Computed values

crystal; space group; system; theory; remark; electron effective mass m* [m_e]
BiLiOS; P4/nmm; -; LDA; -; 0.26
ordered MoS0.25Se1.75; Cm; -; PBE+D3(BJ); doubtful; 0.53
chalcopyrite-type N2NaP; -; -; PBE; -; 0.95
GeO6Si2; C222; +1% biaxial strain in the (010) plane; PBE+D3(BJ); -; 0.55
spinel Sn3N4; Fd-3m; at 6 GPa; PBEsol; -; 0.12
alpha-Al2O3; R-3c; -3.6% biaxial strain in the (0001) plane; LAK; -; 0.40
Cl2K2Na2O; I4/mmm; -; r2SCAN; -; 0.47
ordered Ba0.5Ca0.5HfO3; P4/mmm; -; PBEsol; -; 0.47